DFT results

| Compound | Symmetry | Method | Elastic constant C13 [GPa] | Elastic constant C33 [GPa] | Elastic constant C44 [GPa] | Poisson's ratio ν_H in the Hill approximation | Speed of sound (longitudinal, polycrystalline) [km s⁻¹] | Transverse sound velocity v_t of the polycrystalline aggregate [km s⁻¹] |
|---|---|---|---|---|---|---|---|---|
| tetragonal AgGaGeSe4 | I-4 | WC | 32.18 | 56.21 | 27.80 | 0.282 | 3.413 | 1.881 |
| tetragonal Zn2GeSiN4 | I-42m | PBEsol | 150.6 | 296.6 | 139.9 | 0.274 | 7.851 | 4.383 |